Simulation summary

InGaZnO4 in a low-density amorphous state at 4.75 g/cm³, O atom (neighbours Ga at 1.84 Å (which has 4 O), Ga at 1.89 Å (4 O), In at 2.31 Å (4 O); 3.07 Å from the defect) at an O vacancy (charge +1; the missing O was bonded to 2 In, 1 Ga and 1 Zn; nearest metals Ga at 1.9 Å, Zn at 2.4 Å, In at 2.7 Å, In at 2.8 Å and Zn at 3.4 Å) | LAK on r2SCAN geometries (remark: a learned potential made the glass; this form is never the stable one in HSE06) | s-projected atomic spin population (PAW sphere): 0.008 electrons | p spin population ρ_p inside the atom's PAW sphere: 0.078 electrons